Simulation summary

[rev-vdW-DF2] 1T-NbSe2 in P-3m1: theoretical density = 6.43 g cm⁻³, decomposition energy ΔEd (compound minus competing phases) = 28 meV atom⁻¹, density of states at the Fermi energy = 0.58 per eV per atom [experimental value: NbSe2 (hexagonal, high-temperature form): density = 6.46 g/cm³]
[DFT-r2SCAN] Li2CaZr2N4 in R-3m: theoretical density = 4.69 g cm⁻³, decomposition energy ΔEd (compound minus competing phases) = 0 meV atom⁻¹, E_coh per atom = 5.49 eV per atom
[DFT-r2SCAN] NaBiO3 (sodium bismuthate(V)) in Pn-3: theoretical density = 6.09 g cm⁻³, decomposition energy ΔEd (compound minus competing phases) = 68 meV atom⁻¹, E_coh per atom = 3.58 eV per atom [experimental value: NaBiO3 (R-3): density = 6.5 g/cm³ (given as relative density)]
[r2SCAN+rVV10] Sn3O2I2 in Pnma: theoretical density = 5.66 g cm⁻³, decomposition energy ΔEd (compound minus competing phases) = 50 meV atom⁻¹, E_coh per atom = 3.73 eV per atom
[DFT-r2SCAN] CsNi12CuZn9As2 in P4/mmm: theoretical density = 8.00 g cm⁻³, E_coh per atom = 3.43 eV per atom, density of states at the Fermi energy = 0.404 per eV per atom
[r2SCAN+rVV10] Hf2GaAs3 in P-4m2: theoretical density = 9.85 g cm⁻³, decomposition energy ΔEd (compound minus competing phases) = 94 meV atom⁻¹, E_coh per atom = 5.10 eV per atom, density of states at the Fermi energy = 0.29 per eV per atom
[DFT-r2SCAN] NiIr3Si3As in R3, no spin: theoretical density = 12.15 g cm⁻³, E_coh per atom = 5.64 eV per atom, density of states at the Fermi energy = 0.375 per eV per atom
[r2SCAN+rVV10] GaCrS3 in P31c: theoretical density = 3.64 g cm⁻³, decomposition energy ΔEd (compound minus competing phases) = 31 meV atom⁻¹, E_coh per atom = 4.12 eV per atom